First-principles data

| formula | space group | method | result |
|---|---|---|---|
| MoSbBi | C2/m, no. 12 | r2SCAN+rVV10 | density of states within about 0.2 eV of the Fermi level 0.480 states/eV per atom |
| Hg2Al2SeTe3 | C2, no. 5 | PBEsol | density of states within about 0.2 eV of the Fermi level 0.313 states/eV per atom |
| In3BN2As2 | Pmm2, no. 25 | PBEsol | density of states within about 0.2 eV of the Fermi level 0.392 states/eV per atom |
| anti-CdI2-type Ti2O | - | GFN1-xTB (tight binding) | density of states within about 0.2 eV of the Fermi level 2.302 states/eV per atom; mean Fermi velocity 0.797 10⁵ m/s |
| La2Rh4PtBi3 | P-4m2, no. 115 | AM05 | density of states within about 0.2 eV of the Fermi level 0.487 states/eV per atom |
| Cd4SSe2Te | P4/mmm, no. 123 | LAK | density of states within about 0.2 eV of the Fermi level 0.070 states/eV per atom |
| Sc3Pd2Sn4 | P-6, no. 174 | LAK | density of states within about 0.2 eV of the Fermi level 0.642 states/eV per atom |
| AuBiF6 | Fm-3m, no. 225 | vdW-DF3-opt1 | density of states within about 0.2 eV of the Fermi level 0.455 states/eV per atom |